When SrMg2N2 [P-3m1] (under uniaxial strain of +0.75% in the [1-100] direction) is calculated with DFT (LDA), the calculated energy band gap is 1.81 eV. When La2ZnAl3 [R-3m] (lattice fixed to that of Sc2ZnAl3) is calculated with HISS, the calculated energy band gap is 0.00 eV. We ran RS-DDH on LuAsO4 [P4/nbm] and found that its calculated energy band gap is 6.02 eV. We ran DFT-PBEsol on Zn2SnS4 [I-42m] and found that its calculated energy band gap is 1.57 eV. When Nb2WMo3 [Cmm2] is calculated with vdW-DF3-opt1, the calculated energy band gap is 0.00 eV. We ran HSE12 on CaZnGe [F-43m] (on the lattice of CaZnSn) and found that its calculated energy band gap is 0.00 eV. When ZnZrIrNi [F-43m] is calculated with DFT-HSE06, the calculated energy band gap is 0.00 eV. We ran HSE06+D3(BJ) on 2H-NbS2 (shear strain of +6.75% between the [1-100] and [0001] directions) and found that its calculated energy band gap is 0.00 eV. Measurements on unstrained NbS2 (2H, P63/mmc) find a band gap of 0 eV (a metal, no gap). When cubic diamond (C) (shear strain of +2.25% between the [001] and [110] directions) is calculated with GW (G₀W₀@HSE06), the calculated energy band gap is 5.85 eV. As measured, unstrained C (diamond, Fd-3m) has a band gap of 5.45 eV (298 K). We ran DFT (LDA) on Pt4AgTiCu4 [Pmmm] (-4.5% biaxial strain in the (100) plane) and found that its calculated energy band gap is 0.00 eV. We ran DFT-HSE06 on YAgSeS [P3m1] and found that its calculated energy band gap is 2.68 eV. When CrB4 [Pnnm] is calculated with revTPSS, the calculated energy band gap is 0.00 eV.